NiSnF6 (R-3), -3% strain applied along the [0001] axis
functional: LAK
largest local magnetic moment (spin contribution): 1.805 Bohr magnetons